compound	symmetry	theory	result	observed
AgRb3O	Pm-3m, No. 221	HSE06	theoretical least direct gap 1.07 eV	-
Zn3Ni2Y	P6/mmm, No. 191	phonons alone in r²SCAN, at 300 K	mean free path of electrons at 300 K in r2SCAN 7.8 nm	-
rhodium monotelluride (RhTe)	Pm-3m, No. 221	PBEsol	magnetic moment 0.00 μB per atom	-
Au4Rb3	Ia-3d, No. 230	r2SCAN	magnetic moment 0.00 μB per atom	-
barium dititanate (BaTi2O5)	C2/m, No. 12	r2SCAN	magnetic moment 0.00 μB per atom	-
RbAgI4O12	C2, No. 5	HSE06	theoretical band gap 2.42 eV	-
ZnLu2Se4	Fd-3m, No. 227	HSE06	theoretical band gap 1.09 eV	-
GeSi	P63mc	HSE06	theoretical band gap 1.05 eV	Si0.5Ge0.5 (alloy, amorphous): optical gap 1.43 eV (film, hydrogenated a-Si,Ge:H, about 50 at.% Ge, magnetron sputtered, Tauc plot)
Ga2YLa2	P4/mbm, No. 127	PBEsol with the coupling to phonons	Sommerfeld coefficient γ 22.49 mJ/(mol K²)	-
NaTl-type CdLi	-	linear response in PBEsol	electron-phonon coupling λ 0.40	-
SrPoF4	I4/mcm	r2SCAN	density 6.01 g/cm³; energy above competing phases 144 meV/atom; cohesive energy 4.21 eV/atom	-
Bi2TeBr	R-3m, No. 166	HSE06	theoretical band gap 0.05 eV	-